{"formula": "clean MgO(100) slab", "case": "surface Mg atom (bonded to 5 O, and to O of the adsorbate; 0.1 Å above the adsorbate-free surface's top heavy atom) beside intact adsorbed EtOH, coverage = 0.71/nm2", "xc": "HSE06 ΔSCF on r2SCAN+rVV10 geometries", "magnesium 2p3/2 core-electron binding energy shift (ΔCEBE) from the same level in the substrate [eV]": 0.60}
{"formula": "α-cristobalite SiO2 (101) with silanol number αOH = 4.9 nm⁻² (single silanols)", "case": "Mg atom (in C6H18HfMgN3O; bonded to O and N, and to 2 O of the surface) of the adsorbed product of the step Mg-O-H* + Hf(NMe2)4 → Mg-O-Hf(NMe2)3* + HNMe2 (earlier: MgCp2 binds at O-H and loses Cp as CpH, then H2O replaces the grafted group's Cp with OH, releasing CpH), coverage = 0.61/nm2", "xc": "HSE06 ΔSCF on r2SCAN+rVV10 geometries", "remark": "not checked against measurements; the product may have lower forms", "core-level Mg 2p3/2 binding-energy shift (relative to Mg bonded to 10 C in gaseous MgCp2) [eV]": -0.77}